formula & symmetry & system & method & result \\
\hline
rhombohedral Ba₃As₂O₈ & R3̄m & - & rSCAN & m_h* (harmonic average over directions) 2.309 m₀ \\
rhombohedral Ga₄N₃P & R3m & at 8 GPa & GFN1-xTB (tight binding) & V/N 14.3 Å³ per atom \\
orthorhombic ordered Mg₀.₂₅Cd₀.₂₅Zn₀.₂₅Hg₀.₂₅Te & Pmm2 & +1% uniaxial strain along [010] & PET-MAD-S 1.6 (machine-learned potential) & elastic strain energy 0.444 meV/atom; uniaxial stress σ (positive in tension) 0.424 GPa \\
tetragonal Mg₃S₂Se & P4̄m2 & - & PBEsol0 & calculated minimum direct band gap 4.492 eV \\